- elemental silver (Ag) [No. 225], atomic sulfur adsorbed on the (111) surface, unreconstructed stepped (332) surface with 13.2 Å wide terraces separated by close-packed, {111}-microfaceted B steps, one S every 8.6 Å along the step direction: r2SCAN+rVV10 on rescaled PBEsol geometries (remark: not checked against measurements) binding energy to the step (from its best terrace site to its best step site, positive if it gathers at steps) 0.26 eV, change in the step energy per length (on moving the S from the terrace to the step) -30 meV/Å, log10 of the ratio of its best step site's occupancy to its best terrace site's (dilute Boltzmann estimate at 25 °C) 4.4, log10 of the ratio of its best step site's occupancy to its best terrace site's (dilute Boltzmann estimate at 200 °C) 2.8, log10 of the ratio of its best step site's occupancy to its best terrace site's (dilute Boltzmann estimate at 400 °C) 1.9
- molybdenum (Mo) [No. 229], Mn impurity on the (110) surface, unreconstructed vicinal (5 4 -1) surface, steps along [1-11], terrace width 11.5 Å, one Mn atom per 8.1 Å of step length: r2SCAN+rVV10 on rescaled PBEsol geometries (remark: not checked against measurements; a single point with large forces left, so relaxing it would change the energy; relaxed with another moment than this method's) binding energy to the step (from its best terrace site to its best step site, positive if it gathers at steps) 0.20 eV, change in the step energy per length (on moving the Mn from the terrace to the step) -25 meV/Å, log10 of the ratio of its best step site's occupancy to its best terrace site's (dilute Boltzmann estimate at 25 °C) 3.4, log10 of the ratio of its best step site's occupancy to its best terrace site's (dilute Boltzmann estimate at 200 °C) 2.1, log10 of the ratio of its best step site's occupancy to its best terrace site's (dilute Boltzmann estimate at 400 °C) 1.5
- ruthenium metal (Ru) [No. 194], Ag impurity on the (0001) surface, unreconstructed vicinal (01-19) surface, close-packed A-type step (square microfacet), alternating A and B steps, average terrace width 10.5 Å, one Ag per 8.1 Å of step length: PBEsol (remark: not checked against measurements) binding energy to the step (from its best terrace site to its best step site, positive if it gathers at steps) 0.50 eV, change in the step energy per length (on moving the Ag from the terrace to the step) -62 meV/Å, log10 of the ratio of its best step site's occupancy to its best terrace site's (dilute Boltzmann estimate at 25 °C) 8.4, log10 of the ratio of its best step site's occupancy to its best terrace site's (dilute Boltzmann estimate at 200 °C) 5.3, log10 of the ratio of its best step site's occupancy to its best terrace site's (dilute Boltzmann estimate at 400 °C) 3.7
- tungsten (W) [No. 229], Cu impurity on the (110) surface, unreconstructed vicinal (5 4 -1) surface, steps along [1-11], terrace width 11.6 Å, one Cu atom per 8.2 Å of step length: PBEsol (remark: not checked against measurements) binding energy to the step (from its best terrace site to its best step site, positive if it gathers at steps) 0.54 eV, change in the step energy per length (on moving the Cu from the terrace to the step) -66 meV/Å, log10 of the ratio of its best step site's occupancy to its best terrace site's (dilute Boltzmann estimate at 25 °C) 9.1, log10 of the ratio of its best step site's occupancy to its best terrace site's (dilute Boltzmann estimate at 200 °C) 5.8, log10 of the ratio of its best step site's occupancy to its best terrace site's (dilute Boltzmann estimate at 400 °C) 4.0
- copper (Cu) [No. 225], Mn impurity on the (111) surface, unreconstructed stepped (557) surface with 12.4 Å wide terraces and close-packed A-type steps ({100}-type microfacets), one Mn every 7.6 Å along the step direction: RPBE on rescaled PBEsol geometries (remark: not checked against measurements; the binding is too near zero to tell its sign) binding energy to the step (from its best terrace site to its best step site, positive if it gathers at steps) 0.04 eV, change in the step energy per length (on moving the Mn from the terrace to the step) -5 meV/Å, log10 of the ratio of its best step site's occupancy to its best terrace site's (dilute Boltzmann estimate at 25 °C) 0.7, log10 of the ratio of its best step site's occupancy to its best terrace site's (dilute Boltzmann estimate at 200 °C) 0.4, log10 of the ratio of its best step site's occupancy to its best terrace site's (dilute Boltzmann estimate at 400 °C) 0.3